α-cristobalite SiO2(101) with 4.9 Q³ silanols/nm², C atom (in C6H18BiClSbSi2; bonded to 3 H and Si; one of 6 alike) of the adsorbed product of the step O-BiCl2* + Sb(SiMe3)3 → O-BiCl(Sb(SiMe3)2)* + SiMe3Cl (earlier: BiCl3 binds at O-H and loses Cl as HCl), areal coverage of 0.61 per square nanometer / r2SCAN on r2SCAN+rVV10 geometries (remark: the product may have lower forms; less sure, as electrons probably drifted into a level that the hole pulls down) / net Bader charge of the core-ionized carbon atom, core-hole charge included: -1.38 e / number of electrons gained by the adsorbate on core-hole formation from Bader analysis, which overestimates the charge transfer: 0.08